Calculations on ordered Sn0.5Ge0.5 (Pm) with rSCAN yield a mean density of states in a window of roughly ±0.4 eV centred on E_F of 0.057 states/eV per atom. Calculations on Ta3Mo2CrN6 (P3m1) (-0.5% (0001) biaxial strain) with r²SCAN yield a mean density of states in a window of roughly ±0.4 eV centred on E_F of 0.413 states/eV per atom. With PBE+D3(BJ), we obtain for VHf3S4Se4 (P-3m1) a mean density of states in a window of roughly ±0.4 eV centred on E_F of 0.266 states/eV per atom, a DOS spin polarization near E_F of 55.63 % and a largest atomic spin magnetic moment of 1.193 μ_B. Calculations on In2Sc4N3Sb3 (P3m1) with LDA yield a mean density of states in a window of roughly ±0.4 eV centred on E_F of 0.452 states/eV per atom. With PBEsol, we obtain for Co6ZrSiGe5 (P6mm) (+1.5% (0001) biaxial strain) (remark: doubtful: the average over energy may be far from the value at the Fermi level itself, and can even change the other way) a mean density of states in a window of roughly ±0.4 eV centred on E_F of 0.716 states/eV per atom. Calculations on Hf2TiNbN4 (Pmn2_1) (+2% (001) biaxial strain) with optB88-vdW yield a mean density of states in a window of roughly ±0.4 eV centred on E_F of 0.388 states/eV per atom. With LDA, we obtain for MnCoPd2 (Pmmm) a mean density of states in a window of roughly ±0.4 eV centred on E_F of 1.153 states/eV per atom and a largest atomic spin magnetic moment of 3.460 μ_B. Calculations on TiVO4 (Pmc21) with r²SCAN yield a mean density of states in a window of roughly ±0.4 eV centred on E_F of 0.130 states/eV per atom, a DOS spin polarization near E_F of 96.21 % and a largest atomic spin magnetic moment of 0.777 μ_B. With PBEsol, we obtain for HfAg3 (P63/mmc) a mean density of states in a window of roughly ±0.4 eV centred on E_F of 0.921 states/eV per atom. Calculations on LiMn2Se4 (Fd-3m) with LDA yield a mean density of states in a window of roughly ±0.4 eV centred on E_F of 0.592 states/eV per atom, a DOS spin polarization near E_F of -4.86 % and a largest atomic spin magnetic moment of 3.073 μ_B. Calculations on HfZrNbN3 (P3m1) (+2.4% (10-10) biaxial strain) with r²SCAN yield a mean density of states in a window of roughly ±0.4 eV centred on E_F of 0.387 states/eV per atom. Calculations on Mn5CuSe6 (R-3) with PW91 (remark: not the ground state) yield a mean density of states in a window of roughly ±0.4 eV centred on E_F of 0.634 states/eV per atom, a DOS spin polarization near E_F of 11.85 % and a largest atomic spin magnetic moment of 4.021 μ_B.